First-principles data

We ran SevenNet-l3i5 (machine-learned potential) on tetragonal ordered Mg2Hf0.5Zr0.5FeRh4 (space group I4/mmm) and found that its volume is 15.5 A^3/atom.
When cubic TiTaMoIr(110) surface (space group F-43m) (8.9 Å thick film) is calculated with BEEF-vdW, the E_vac − EF is 4.77 eV.
When tetragonal Fe8Co2Pd4CuNi (space group I4/mmm) is calculated with EAM (force field), the G_VRH is 47.03 GPa, the E_Hill is 127.8 GPa, the maximum phonon frequency at Γ (simulation cell) is 255.4 cm^-1, the Fe4CoPd2Ni–Fe4CoPd2Cu mixing energy (P4/mmm endmembers as reference) is 0.061 meV/atom, the Hill-averaged Poisson ratio is 0.358 and the longitudinal wave velocity of the polycrystalline aggregate is 4.810 km/s.
When the point defect C(i)⁰ in hexagonal SrPt6Ga4 (space group P-6m2) (33 atoms per supercell, pure elements as reference) is calculated with DFT-PBEsol, the E_form is 3.29 eV.
When monoclinic FeCo2(110) surface (space group C2/m) (6.8 Å thick film) is calculated with DFT-r2SCAN (remark: doubtful: this method may have relaxed the cell to another structure than the given one), the density of states N(E) averaged over approximately EF ± 0.2 eV is 0.630 states/eV per atom, the spin polarization around the Fermi energy is -56.93 % and the largest local spin magnetic moment μ_spin is 3.178 μB.
When hexagonal Ag3Sn(0001) surface (space group P6_3/mmc) (9.5 Å thick film) is calculated with DFT-PBEsol, the density of states N(E) averaged over approximately EF ± 0.2 eV is 0.257 states/eV per atom.
We ran DFT-HSE06 on orthorhombic In2AlSb3(010) surface (space group Cmc2_1) (9.1 Å thick film) and found that its calculated electronic band gap is 0.00 eV.
We ran DFT (LDA) on the point defect Y(i)⁰ in tetragonal Y2IrNiB2N2 (space group P-4m2) (32 atoms/cell) and found that its density of states N(E) averaged over approximately EF ± 0.4 eV is 0.300 states/eV per atom.
We ran vdW-DF on tetragonal WRhPtNi (space group I-4m2) (remark: doubtful: it includes the strain energy of another functional's geometry) and found that its ΔHf is -0.19 eV atom⁻¹.
When BaIr2 (space group P4332) is calculated with PBEsol+SOC, the calculated electronic band gap is 0.00 eV.
When a (100)-oriented film of Rb2NbO3F (t ≈ 10 Å, outermost Rb atoms replaced with Cs) is calculated with DFT-PBEsol, the calculated direct band gap is 1.183 eV.
We ran HSE06+D3(BJ) on As substituting for S (site 2 of 2) in In2Ga2SSe3 (space group P1) (1 in 4) and found that its calculated largest gap near EF is 0.895 eV and its calculated energy of the lowest unoccupied state relative to the highest occupied state is 0.000 eV.
We ran DFT-HSE06 on the (100) surface of Ru3Ga2Al (space group Cmmm) (6.3 Å film) (remark: doubtful: it includes the strain energy of another functional's geometry) and found that its surface energy per unit area is 2.12 J/m².
We ran DFT-r2SCAN on the point defect v(P)⁰ in rhombohedral Ba2PI (space group R-3m) (28 atoms/cell) and found that its mean radial shift ⟨Δr⟩ of the defect's first neighbours (negative if inward) is 0.099 Å and its greatest distance moved by any host atom is 0.102 Å.
When I substituting for Te (site 1 of 2) in Y8BTe4Se3 (space group R-3m) (1 in 8) is calculated with DFT-r2SCAN, the substitutional energy is 0.56 eV.
When hexagonal LaIrZn(11-20) surface (space group P-6m2) (8.6 Å thick film) is calculated with DFT-PBEsol, the E_vac − EF is 3.47 eV.
We ran DFT-r2SCAN on tetragonal YCuP (space group I4_1md) and found that its density of states N(E) averaged over approximately EF ± 0.4 eV is 0.378 states/eV per atom.
We ran DFT-PBEsol on tetragonal AcOBr (space group P4/nmm) and found that its calculated largest gap near EF is 3.948 eV and its calculated energy of the lowest unoccupied state relative to the highest occupied state is 3.948 eV.
When Ga substituting for Sn in V6SnGe (space group Pm-3) (1 in 4) is calculated with MACE-MPA-0 (machine-learned potential), the substitutional energy is -0.81 eV.
When a nanosheet of HfS2 is calculated with PBE0@PBE, the electron affinity (EA) is 4.38 eV.
We ran vdW-DF on the point defect Ga(Cd) (site 3 of 3) in monoclinic ordered Cd0.6Zn0.4S0.6Te0.4 (space group Cm) (site fraction 1/9) (remark: doubtful: the moment doesn't fit the electron count, so bands are partly filled on this k-mesh) and found that its total magnetic moment per cell is 0.778 μB and its largest local spin magnetic moment μ_spin is 0.192 μB.
We ran DFT-HSE06 on FrSnAs (space group P63mc) and found that its CBM effective mass is 0.24 m_0.
We ran DFT-PBEsol on tetragonal Fe4Co3(100) surface (space group I4/mmm) (5.6 Å thick film) and found that its E_vac − EF is 4.13 eV.
We ran DFT-PBEsol on Ag substituting for Na (5-fold site) in Na2MnP2O7 (space group P-1) (1 in 8) and found that its substitutional energy is 3.51 eV.